{"compound": "OH-covered amorphous SiO2 (4.1 nm⁻²)", "system": "etch step (*O)2Si(OH)2 + HF(g) + NH3(g) → (*O)SiF(OH)2 + *OH + NH3(g) (HF breaking the Si-O back bond, with NH3 as the proton's relay), at one SiO₄ unit with initial-state Si–O distances of 1.60, 1.63, 1.64 and 1.64 Å, lateral cell area 1.45 nm²", "method": "rev-vdW-DF2//r2SCAN+rVV10", "remark": "not checked against measurements; a proton is already shared or passed in the adsorbed state; one patch of a glass that a learned potential made; one site of one small amorphous model; the surface is metastable, as it has a lower form", "total adsorption energy of both molecules before reaction, negative if bound [eV]": -1.81}
{"compound": "GaN(10-10) passivated with a single OH on every outermost Ga and a single H on every outermost N", "system": "etch step *Ga + *OH + HF(g) + NH3(g) → *Ga-F + H2O(g) + NH3(g) (HF turning OH into H2O, with NH3 as the proton's relay), in-plane cell area of 0.99 nm²", "method": "HSE06-D3(BJ)//r2SCAN+rVV10", "remark": "not checked against measurements", "total adsorption energy of the two co-adsorbed reactants (negative for exothermic adsorption) [eV]": -1.34, "E_rxn (non-interacting products minus non-interacting reactants) [eV]": -0.20, "ΔE_rxn (separated reactants → separated products, best site found) [eV]": -0.20, "ΔE_rxn from isolated reactants to adsorbed products (before desorption) [eV]": -1.20, "desorption energy E_des of both gas-phase products [eV]": 1.00}
{"compound": "β-Si3N4(0001) with 6.0 × 10¹⁴ Cl/cm² and 6.0 × 10¹⁴ NH/cm²", "system": "etch step (*N)2(*NH)SiCl + HF(g) + NH3(g) → (*N)2SiClF + *NH2 + NH3(g) (HF breaking the Si-N back bond (to *NH), with NH3 as the proton's relay), in-plane cell area of 1.50 nm²", "method": "HSE06-D3(BJ)//r2SCAN+rVV10 with a ωB97M-V cluster correction", "remark": "not checked against measurements", "total adsorption energy of the two co-adsorbed reactants (negative for exothermic adsorption) [eV]": -0.78}
{"compound": "Ge(100)-(2×1), with one OH and one H on each dimer, and every OH on the same side of the row", "system": "etch step (*Ge)2(*GeH)Ge(OH) + HF(g) + H2O(g) → (*Ge)2GeF(OH) + *GeH2 + H2O(g) (HF breaking the Ge-Ge dimer bond, with H2O as the proton's relay), at the Ge that starts bonded to O at 1.80, Ge at 2.44, Ge at 2.45 and Ge at 2.51 Å, whose 2.51 Å bond breaks, 1.28 nm² cell", "method": "HSE06-D3(BJ)//r2SCAN+rVV10 with a ωB97M-V cluster correction", "remark": "not checked against measurements", "total adsorption energy of the two co-adsorbed reactants (negative for exothermic adsorption) [eV]": -1.43, "E_rxn (non-interacting products minus non-interacting reactants) [eV]": -0.58, "ΔE_rxn from isolated reactants to adsorbed products (before desorption) [eV]": -1.12, "desorption energy of the gas-phase product [eV]": 0.54}
{"compound": "Si(110), with one H on each top Si atom", "system": "etch step (*Si)(*SiH)Si(OH)2 + H2O(g) + NH3(g) → (*SiH)Si(OH)3 + *SiH + NH3(g) (H2O breaking the Si-Si back bond, with NH3 as the proton's relay; once the site has reacted with 1 H2O), 1.25 nm² cell", "method": "r2SCAN+rVV10", "remark": "not checked against measurements", "total adsorption energy of the two co-adsorbed reactants (negative for exothermic adsorption) [eV]": -1.03, "E_rxn (non-interacting products minus non-interacting reactants) [eV]": -1.60, "ΔE_rxn (separated reactants → separated products, best site found) [eV]": -1.65, "ΔE_rxn from isolated reactants to adsorbed products (before desorption) [eV]": -1.72, "desorption energy of the gas-phase product [eV]": 0.12}
{"compound": "amorphous Si2N2O with 1.7 NH2, 3.4 OH and 3.4 NH per nm²", "system": "etch step (*NH)2(*O)Si(OH) + H2O(g) + H2O(g) → (*NH)2Si(OH)2 + *OH + H2O(g) (H2O breaking the Si-O back bond, with a second H2O as the proton's relay), at the Si that starts bonded to O at 1.62, O at 1.66, N at 1.70 and N at 1.73 Å, whose 1.66 Å bond breaks, 1.18 nm² cell", "method": "rev-vdW-DF2//r2SCAN+rVV10", "remark": "not checked against measurements; one patch of a glass that a learned potential made; one site of one small amorphous model; the surface is metastable, as it has a lower form", "total adsorption energy of the two co-adsorbed reactants (negative for exothermic adsorption) [eV]": -1.39}
{"compound": "fluorinated monoclinic ZrO2(001), with 7.5 bridging F per nm²", "system": "etch step *ZrF2 + *O + HF(g) + HF(g) → *ZrF2-F + *O-H + HF(g) (HF splitting its H-F bond over ZrF2 and O, with a second HF as the proton's relay), in-plane cell area of 1.07 nm²", "method": "rev-vdW-DF2//r2SCAN+rVV10", "remark": "not checked against measurements", "total adsorption energy of the two co-adsorbed reactants (negative for exothermic adsorption) [eV]": -1.37, "E_rxn (non-interacting products minus non-interacting reactants) [eV]": -1.33, "ΔE_rxn from isolated reactants to adsorbed products (before desorption) [eV]": -1.89, "desorption energy of the gas-phase product [eV]": 0.56}